Computed values

## bare TiN(100) surface, reaction [C3H4F3S]* + Ru(EtCp)2 → EtCp* + [C3H4F3S]Ru(EtCp) (Ru(EtCp)2 = bis(ethylcyclopentadienyl)ruthenium) at a full inhibitor layer of CF3C2H4SH (bound by CF3C2H4SH → C3H4SF3* + ½ H2; 5.6 per nm²), cell footprint 1.78 nm², gas pressure set to 10 Pa
transition-state theory on rev-vdW-DF2//r²SCAN+rVV10 results
remark: not checked against measurements; from a constrained structure, not a true saddle; the final products' energy is unknown; with estimated vibrations
log10(r_net / s⁻¹) per site at 150 °C, competing reactions neglected: -146.1
log10(r_net / s⁻¹) per site at 250 °C, competing reactions neglected: -118.4
log10(r_net / s⁻¹) per site at 350 °C, competing reactions neglected: -99.5

## Ru (0001), bare, HfCl4 adsorbed on a full inhibitor layer of acetone (bound by acetone → C3H5O* + ½ H2; 4.4 per nm²), surface cell area 1.57 nm²
r²SCAN+rVV10 results
remark: not checked against measurements; it binds more strongly between the inhibitors; the inhibitors move aside, over an unknown barrier
molecular adsorption energy (negative if bound): -0.70 eV

## disordered RuO2 layer on Ru(0001), with 3.8 OH per nm² (a model of ruthenium's native oxide), reaction C3H9OSi* + H2 → C3H10OSi + H* at a full inhibitor layer of (dimethylamino)trimethylsilane (bound by SiMe3(NMe2) + H* → SiC3H9* + C2H7N; 2.5 per nm²), 1.57 nm² cell
r²SCAN+rVV10 results
remark: this method missed its lab check on layers' densities and losses; one patch of a glass that a learned potential made
reaction energy with the products still adsorbed, referenced to the separated reactants: -0.66 eV
energy of the separated products relative to the separated reactants: 0.86 eV
desorption energy of the gaseous by-product: 1.52 eV

## β-Si3N4(0001) with 6.0 Si-H and 6.0 NH per nm², tricarbonyl(trimethylenemethane)ruthenium adsorbed, 1.50 nm² cell, gas at 10 Pa
transition-state theory on optB88-vdW//r²SCAN+rVV10 results
remark: not checked against measurements
log10(θ) at adsorption-desorption equilibrium for the intact molecule, 250 °C, reactions ignored: -7.6

## amorphous SiO₂ with 4.1 OH per 100 Å² of surface, reaction C10H23OSi* + H* → C10H24OSi at a full inhibitor layer of (dimethylamino)dimethyl(octyl)silane (bound by SiMe2(nOct)(NMe2) + H* → SiC10H23* + C2H7N; 2.8 per nm²), surface cell area 1.45 nm²
transition-state theory on rev-vdW-DF2//r²SCAN+rVV10 results
remark: r2SCAN+rVV10 missed its lab check on layers' densities and losses; one patch of a glass that a learned potential made; the slab has a lower form; with estimated vibrations
E_a,des of the gaseous product at 250 °C (Arrhenius): 1.04 eV
250 °C desorption rate constant of the gaseous product, as log10(k/s⁻¹): 9.4

## HfO₂(1̄11) (monoclinic, chlorinated, terminal Cl 2.3/nm², bridging Cl 6.9/nm²), reaction Cl* + Hf(MeCp)2Me(OMe) → Me* + Hf(MeCp)2Cl(OMe) (Hf(MeCp)2Me(OMe) = methoxo(methyl)bis(methylcyclopentadienyl)hafnium), cell footprint 1.31 nm², gas pressure set to 10 Pa
transition-state theory on r²SCAN+rVV10 results
remark: this method missed its lab check on sticking probabilities; includes the strain of a crowded layer
log10(r_net / s⁻¹) per site at 150 °C, competing reactions neglected: -17.0
log10(r_net / s⁻¹) per site at 250 °C, competing reactions neglected: -14.5
log10(r_net / s⁻¹) per site at 350 °C, competing reactions neglected: -12.8
log10(r_net / s⁻¹) per site at 450 °C, competing reactions neglected: -11.6

## bare (001) face of TiSi₂ in the C54 structure (Strukturbericht notation), reaction Hf(MeCp)2Me2 → C14H19Hf* + H* (by C-H scission; Hf(MeCp)2Me2 = dimethylbis(methylcyclopentadienyl)hafnium), surface cell area 1.57 nm²
RPBE//r²SCAN+rVV10 results
remark: r2SCAN+rVV10 missed its lab check on barriers; includes a rearrangement of the surface; the slab has a lower form
E_a from the adsorbed state: 0.95 eV

## W(110) surface covered by half a monolayer of oxygen on triply coordinated sites in a (2×1) pattern, reaction Hf(NMe2)4 → C8H23HfN4* + H* (by C-H scission, on the surface's metal atoms; Hf(NMe2)4 = tetrakis(dimethylamido)hafnium) at a full inhibitor layer of aniline (bound by aniline → C6H6N* + ½ H2; 3.5 per nm²), less one molecule per cell,, surface cell area 1.70 nm²
r²SCAN+rVV10 results
Bader charge of the reacting W atom at the transition state: 0.72 e
Bader charge of the reacting C atom at the transition state: 0.60 e
Bader charge of the reacting H atom at the transition state: -0.29 e

## Co(0001), with a full layer of H in fcc hollows, reaction Ru(tmm)(CO)3 → C7H5O3Ru* + H* (by C-H scission; Ru(tmm)(CO)3 = tricarbonyl(trimethylenemethane)ruthenium), 0.84 nm² cell, gas at 10 Pa
transition-state theory on rev-vdW-DF2//r²SCAN+rVV10 results
remark: this method missed its lab check on sticking probabilities; another reaction may be faster; assumes that the H is carried off; with estimated vibrations
log10(r_net / s⁻¹) per site at 150 °C, competing reactions neglected: -24.0
log10(r_net / s⁻¹) per site at 250 °C, competing reactions neglected: -19.7
log10(r_net / s⁻¹) per site at 350 °C, competing reactions neglected: -16.8
log10(r_net / s⁻¹) per site at 450 °C, competing reactions neglected: -14.7

## bare Cu(111), MoO2Cl2 adsorbed on a full inhibitor layer of acetic acid (bound by AcOH → C2H3O2* + ½ H2; 6.7 per nm²), less one molecule per cell,, 1.48 nm² cell
optB88-vdW//r²SCAN+rVV10 results
remark: not checked against measurements; a small barrier may precede the bound state; the inhibitors move aside, over an unknown barrier
molecular adsorption energy (negative if bound): -1.18 eV

## Cu2O(100) with 5.6 bridging OH per nm² (a model of copper's native oxide), carrying the product of O-H* + Ru(acac)2(CO)2 → O-Ru(acac)(CO)2* + Hacac, reaction Ru(acac)(CO)2* + H2 → RuH(CO)2* + Hacac, cell footprint 1.43 nm², gas pressure set to 10 Pa
transition-state theory on r²SCAN+rVV10 results
remark: not checked against measurements; the precursor's own reaction is doubtful; the reference surface relaxed to a lower form; the surface rearranged as it relaxed
E_a,des of the gaseous product at 250 °C (Arrhenius): 1.56 eV
lg(A/s⁻¹), desorption of the gaseous product, T = 250 °C: 19.7
250 °C desorption rate constant of the gaseous product, as log10(k/s⁻¹): 4.7

## amorphous MoO3 with 4.1 OH per nm² (a model of molybdenum's native oxide), reaction [C5H4N]H* + HfCl4 → [C5H4N]HfCl3* + HCl at a full inhibitor layer of pyridine (bound by pyridine → C5H4N* + H*; 2.0 per nm²), less one molecule per cell,, 1.46 nm² cell
optB88-vdW//r²SCAN+rVV10 results
remark: not checked against measurements; one patch of a glass that a learned potential made
reaction energy with the products still adsorbed, referenced to the separated reactants: 0.25 eV

## H-passivated Si(110) with a single H bonded to every outermost Si atom, reaction Ru(tmm)(CO)3 → Ru(tmm)(CO)2* + CO (Ru(tmm)(CO)3 = tricarbonyl(trimethylenemethane)ruthenium), cell footprint 1.25 nm², gas pressure set to 10 Pa
transition-state theory on r²SCAN+rVV10 results
remark: this method missed its lab check on sticking probabilities
Arrhenius parameter E_a for the rate constant from the adsorbed state at 250 °C: 1.79 eV
log10(A / s⁻¹) for the reaction from the adsorbed state at 250 °C: 13.1
log k (base 10, k in s⁻¹) for the surface reaction from the adsorbed state at 250 °C: -4.2
log10 of the rate constant of the reverse reaction in s⁻¹ at 250 °C: 3.5
log10 of the probability of reaction per gas-surface collision at 250 °C: -18.4

## bare a-Al₂O₃, reaction Ru(EtCp)2 → Ru(EtCp)* + EtCp* (Ru(EtCp)2 = bis(ethylcyclopentadienyl)ruthenium) at a full inhibitor layer of aniline (bound by aniline → C6H6N* + H*; 2.7 per nm²), less one molecule per cell,, cell footprint 1.11 nm², gas pressure set to 10 Pa
transition-state theory on optB88-vdW//r²SCAN+rVV10 results
remark: not checked against measurements; an unconfirmed saddle; crowded by its periodic images; one patch of a glass that a learned potential made; the product can fall back, so it assumes a further step that takes 1 s; with estimated vibrations
log10(r_net / s⁻¹) per site at 150 °C, competing reactions neglected: -41.6
log10(r_net / s⁻¹) per site at 250 °C, competing reactions neglected: -33.6
log10(r_net / s⁻¹) per site at 350 °C, competing reactions neglected: -29.6

## wurtzite-type CoO(0001) surface with a bridging OH coverage of 5.7 nm⁻² (model of the native oxide of Co), reaction HfCl4 → HfCl3* + Cl* at a full inhibitor layer of 3-hexyne (bound by hexyne + H* → C6H11*; 2.8 per nm²), less one molecule per cell,, surface cell area 1.40 nm²
rev-vdW-DF2//r²SCAN+rVV10 results
remark: not checked against measurements; this method nearly closes the oxide's gap
E_TS relative to the separated reactants: -2.49 eV
E_a from the adsorbed state: 0.11 eV
TS energy on the inhibited surface relative to that on the uninhibited surface, each at its best site: -0.14 eV
reaction energy with the products still adsorbed, referenced to the separated reactants: -2.57 eV

## bare TaN(100) (cubic, distorted), tetrakis(dimethylamido)hafnium adsorbed on a full inhibitor layer of ethanol (bound by EtOH → C2H5O* + ½ H2; 7.8 per nm²), less one molecule per cell,, cell footprint 1.54 nm², gas pressure set to 10 Pa
transition-state theory on r²SCAN+rVV10 results
remark: not checked against measurements; its electronic state is in doubt; the ideal slab's distortion is peculiar to this cell; with estimated vibrations
log10(θ) at adsorption-desorption equilibrium for the intact molecule, 250 °C, reactions ignored: -9.7